We ran GLLB-SC on hafnium zirconium oxide (HfZrO₄) [P2₁/m] and found that its calculated Eg is 7.36 eV. We ran GW (G0W0 from PBE) on 3C-SiC ((110)-plane biaxial strain: +3%, cell clamped out of plane) and found that its calculated Eg is 1.93 eV. In the lab, unstrained SiC (β (cubic, diamond-type), F-43m) shows a band gap of 2.2 eV. We ran DFT (PBE) on vanadium molybdenum silicide (VMo₂Si₆) [Fmmm] (biaxially strained by +3% in the (100) plane) and found that its calculated Eg is 0.00 eV. When ilmenite-type ZnGeO₃ [R3̄] (under 3 GPa pressure) is calculated with PBEsol+D3(BJ), the calculated Eg is 2.39 eV. We ran DFT (r2SCAN) on lead zirconium titanium oxide (Pb₂ZrTiO₆) [Fm3̄m] (under 2.5 GPa pressure) and found that its calculated Eg is 2.78 eV. When chalcopyrite BeSiN₂ (+0.8% [001] uniaxial strain) is calculated with mBJ, the calculated Eg is 5.07 eV. When Ti₂CN [C2/m] is calculated with DFT (PBEsol), the calculated Eg is 0.00 eV. We ran PBEsol0 on Y₂TaPO₈ [Cm] (constrained to the La₂TaPO₈ lattice) and found that its calculated Eg is 4.83 eV. When GeSiC₂ [P3m1] (biaxially strained by +1% in the (0001) plane) is calculated with WC, the calculated Eg is 1.64 eV. We ran DFT (PBE) on CoRu intermetallic [Pmm2] and found that its calculated Eg is 0.00 eV. We ran DFT (PBE) on hafnium cobalt germanide (HfCo₆Ge₆) [P6/mmm] (-0.8% [11̄00] uniaxial strain) and found that its calculated Eg is 0.00 eV. When lanthanum ruthenium gallium oxide (La₂RuGaO₆) [I4/m] is calculated with DFT (PBEsol), the calculated Eg is 0.00 eV.